Calculated properties

Within PET-OMat-S (machine-learned potential), 4H-Cu (P63/mmc) (+1.5% uniaxial strain along [11-20]) is found to have an energy relative to the unstrained cell of 1.019 meV/atom and a uniaxial stress, positive in tension of 1.751 GPa.
monoclinic ZnCd5SSe5 (Pm, No. 6) (uniaxially strained by +3.6% along [010], zero transverse strain) was studied in SevenNet-l3i5 (machine-learned potential), where its energy relative to the unstrained cell equals 7.672 meV/atom and its uniaxial stress, positive in tension equals 2.364 GPa.
Within PBEsol, tetragonal ZrZnCu2S4 (I-42m, No. 121) (uniaxially strained by -0.75% along [001]) is found to have an energy relative to the unstrained cell of 0.144 meV/atom and a uniaxial stress, positive in tension of -0.284 GPa.
Within rigid-ion Morse (force field), tetragonal TiZr2SiO8 (I-4m2, No. 119) (under biaxial strain of -2% in the (001) plane) is found to have an energy relative to the unstrained cell of 15.49 meV/atom and a mean in-plane stress, positive in tension of -11.01 GPa.
Within PET-OMat-S (machine-learned potential), FeCoB2 (Pmn21) (+2% biaxial strain in the (001) plane) is found to have an energy relative to the unstrained cell of 8.849 meV/atom and a mean in-plane stress, positive in tension of 8.769 GPa.
hexagonal GaBS2 (P-6m2, No. 187) (under biaxial strain of +2.4% in the (0001) plane) was studied in LDA, where its energy relative to the unstrained cell equals 12.22 meV/atom and its mean in-plane stress, positive in tension equals 5.032 GPa.
Within CHGNet 0.3.0 (machine-learned potential), calcite LuBO3 (R-3c) (-2% biaxial strain in the (0001) plane) is found to have an energy relative to the unstrained cell of 6.599 meV/atom and a mean in-plane stress, positive in tension of -4.483 GPa.
CaF2-type NiSi2 (under biaxial strain of -1% in the (001) plane) was studied in GFN1-xTB (tight binding), where its energy relative to the unstrained cell equals -0.029 meV/atom and its mean in-plane stress, positive in tension equals 0.037 GPa.
monoclinic Ni5Co3Si3Ge (Pm, No. 6) (+1.12% [001]/[100] shear strain) was studied in GFN1-xTB (tight binding), where its energy relative to the unstrained cell equals 0.089 meV/atom and its shear stress equals 0.267 GPa.
Within PET-OMAD-S (machine-learned potential), tetragonal Co5NbTa2Ti2 (P4/mmm, No. 123) (under biaxial strain of -1.5% in the (110) plane) is found to have an energy relative to the unstrained cell of 4.056 meV/atom and a mean in-plane stress, positive in tension of -3.283 GPa.
Li2PdH4 (I4/mmm) (-1.5% biaxial strain in the (001) plane) was studied in PBE, where its energy relative to the unstrained cell equals 1.509 meV/atom and its mean in-plane stress, positive in tension equals -1.428 GPa.
B20 CoSi (P213) (-0.5% biaxial strain in the (001) plane) was studied in PBE, where its energy relative to the unstrained cell equals 0.723 meV/atom and its mean in-plane stress, positive in tension equals -2.040 GPa.